DFT results

1. Ir2CrGe in I4/mmm: DFT (r2SCAN) iridium 5d occupation number per atom 8.1, centre of gravity of the occupied Ir 5d states with respect to the Fermi energy -3.52 eV, chromium 3d occupation number per atom 5.0, centre of gravity of the occupied Cr 3d states with respect to the Fermi energy -2.55 eV, germanium 4s occupation number per atom 1.4, centre of gravity of the occupied Ge 4s states with respect to the Fermi energy -10.26 eV
2. (NS₂)(AsF₆) in C2/m: r2SCAN+rVV10 shifted to the HSE06 gap theoretical offset of the absorption onset above the band gap 0.01 eV, direct optical absorption onset E_onset at 10 μm⁻¹ 3.37 eV, direct optical absorption coefficient α at λ = 589 nm 0.00 per μm, ideal PCE at 0.5 μm absorber thickness (direct transitions only) 2.1 %